First-principles data

Y2Ni2Sn, (010)-oriented film, about 11 Å thick, with Pt for the outermost Ni by AM05 => density of states within about 0.2 eV of the Fermi level 0.689 states/eV per atom
Li4Ca3Si2N6 in C2/m, N_{i}^×, 30-atom cell, from the pure elements by r2SCAN => defect formation energy 2.40 eV
Sr5Ca2 in C2/m, O_{i}^×, 28-atom cell by r2SCAN => largest shift of a host atom 0.314 Å
Ni5SiAs in P4/mmm, Ga substituting for As, 1 in 4 by PBEsol => substitution energy 0.09 eV
SrSnS2 in Cm by PBEsol => energy of formation -1.34 eV per atom
CaZnIn in P-62m, (10-10) surface, 12.6 Å film by MACE-MPA-0 (machine-learned potential) => surface energy 0.67 J/m²
LaYFe2CGe2 in Cm, V_{Ge}^× (site 1 of 2), 28-atom cell by r2SCAN (remark: doubtful) => density of states within about 0.4 eV of the Fermi level 0.457 states/eV per atom, spin polarisation near the Fermi level -5.99 %, net spin moment of the cell 0.312 μB, largest spin moment on one atom 2.485 μB
RhAsTe in P213, (001) surface, 12.3 Å film by vdW-DF-cx => ionization potential 4.74 eV
GaBP2 in Pmc21, V_{B}^×, 32-atom cell, from the pure elements by PBEsol+D3 (remark: doubtful: it includes the strain energy of another functional's geometry) => defect formation energy 2.56 eV
MoAl5 in P6322, Li_{Al} (site 2 of 3), 10% Li by WC => density of states within about 0.4 eV of the Fermi level 0.508 states/eV per atom
CaGeO3 in C2/c by revTPSS => calculated band gap 3.32 eV
Zr2V3Ir in P63/mmc, Hf_{Zr}, 25% Hf by r2SCAN => lattice constant a 5.180 Å, lattice constant c 8.474 Å, mean distance from the doped site to its 16 nearest neighbours 3.067 Å, change in volume per atom -0.560 %
AlSb in P42/mnm by HSE06 (remark: doubtful: it includes the strain energy of another functional's geometry) => energy of formation -0.21 eV per atom [lab value: AlSb (cubic, F-43m): formation enthalpy = -50.2 kJ/mol, or -0.26 eV/atom (298 K)]
ordered Ge0.75Si0.25 in P21/m by PBEsol (remark: doubtful: the gap is so narrow that the bands may be crossed or inverted) => calculated band gap 0.11 eV
In3GaSb2Bi2 in C2 by HSE06 (remark: doubtful: it includes the strain energy of another functional's geometry) => energy of mixing from In2SbBi and Ga2SbBi in the I-42d structure 5.966 meV/atom
Cs2PdH2 in Pnnm, (001)-oriented surface, 8.1 Å film by optB88-vdW => ionization potential 3.12 eV
Cd5S3SeTe in Imm2, (010)-oriented surface, 8.5 Å film by BEEF-vdW (remark: doubtful: it includes the strain energy of another functional's geometry) => surface energy 0.33 J/m²
Mo2AsS2 in P21/m by PET-OMAD-S (machine-learned potential) (remark: without LO-TO splitting) => top optical phonon 435 cm⁻¹
PtPd8 in I4/mmm, (001) surface, 5.8 Å film by r2SCAN => surface energy 1.78 J/m²
PdCu4Zn5 in P4/mmm, (110)-oriented surface, 6.3 Å film by r²SCAN+D3(BJ) => density of states within about 0.2 eV of the Fermi level 0.312 states/eV per atom
ZnBi2O4 in C2/m by SevenNet-l3i5 (machine-learned potential) => energy of formation -1.22 eV per atom
K2TlFeO4 in I-4, Pb_{Fe}, 1 in 4 by PBEsol+SOC (remark: not the ground state) => net spin moment of the cell 13.99 μB, largest spin moment on one atom 3.726 μB, largest orbital moment on one atom, in size 0.014 μB
Ru2CuAl3 in P4/mmm, neutral O interstitial, 24-atom cell, from the pure elements by mBEEF (remark: doubtful: it includes the strain energy of another functional's geometry) => defect formation energy -2.06 eV
V12Ga2NiPd in Fm-3 by PBEsol => energy of formation -0.19 eV per atom
D019 Co3Pt in P63/mmc, (0001) surface, 8.2 Å film by HSEsol => calculated band gap 0.00 eV
ScPS4, Sn_{Sc} in a sheet, 1 in 6 by r²SCAN+rVV10 => ionization potential 5.84 eV
LuPt2Si2 in P4/nmm by r2SCAN => lattice constant a 4.092 Å, lattice constant c 9.995 Å
Sn2GeSiO8 in Imm2, F_{i}^×, 36-atom cell by r2SCAN => calculated widest gap near the Fermi level 2.160 eV, calculated gap between filled and empty levels 2.160 eV
La2Co3RuGe4 in P-4m2, V_{Co}^× (site 2 of 3), 30-atom cell, from the pure elements by optPBE-vdW (remark: doubtful: it includes the strain energy of another functional's geometry) => defect formation energy 0.66 eV
trirutile Ta2VO6, Sn_{V}, 1 in 4 by LDA (remark: not the ground state; doubtful: it includes the strain energy of another functional's geometry) => substitution energy 3.02 eV
AuAg2 in Immm, (100) surface, 8.5 Å film by r2SCAN => mean distance to the nearest neighbour 2.831 Å, distance between the film's outermost nuclei 7.096 Å, shortest distance between two atoms 2.822 Å
Mg5HgO6 in C2/m by MACE-MPA-0+D3(BJ) (machine-learned potential) => volume 10.2 Å³ per atom